DFT results

According to PBEsol, CdPbSSe (R3m) ((11-20) plane strained biaxially by +2%) has a calculated band-gap energy of 0.47 eV.
According to PET-OMat-S (machine-learned potential), Li2NiS4Ti (P2/m) (uniaxial strain ε = +2% along [001]) has a cell volume per atom of 16.1 Å3/atom.
At the rigid-ion Morse (force field) level, Gd2O7Sn2 (Fd-3m) shows a cell volume per atom of 13.4 Å3/atom.
According to r2SCAN, CdO4Zn3 (I-42m) has an electron effective mass of 0.13 m0.